DFT results

At the r2SCAN level, Al4Sb3As (P-43m) shows a bandgap temperature coefficient dE_g/dT at 300 K of -0.35 meV/K, a zero-point renormalization of the band gap of -58 meV, a band gap renormalization at 300 K of -132 meV, a temperature-induced bandgap shift from 0 K to 300 K of -74 meV and an average electronic contribution to the dielectric constant of 9.80.
At the r2SCAN level, Ga4SiO8 (C2/m) shows a lattice dilation term of the bandgap temperature coefficient at 300 K of -0.17 meV/K, a lattice expansion contribution to the zero-point renormalization of the band gap of -72 meV and a band gap shift at 300 K due to zero-point and thermal lattice expansion of -96 meV.
According to r2SCAN, shandite-type Co3InSnS2 has a phonon-induced slope of E_g(T) at 300 K without thermal expansion of -0.17 meV/K, a zero-point vibrational correction to the bandgap without lattice expansion of -31 meV and a vibrational correction to the static bandgap at 300 K without lattice expansion of -67 meV.
At the r2SCAN level, In3AlAs4 (P-43m) shows a lattice dilation term of the bandgap temperature coefficient at 300 K of -0.08 meV/K, a lattice expansion contribution to the zero-point renormalization of the band gap of -22 meV and a band gap shift at 300 K due to zero-point and thermal lattice expansion of -32 meV.